Computed values

With PBE, we obtain for monoclinic YInAlN₃ (P2₁) a ΔE_f of -0.93 eV/atom.

With SevenNet-0 (machine-learned potential), we obtain for orthorhombic LiAgCl₂ (Pmn2₁) a cell volume per atom of 24.5 Å^3/atom.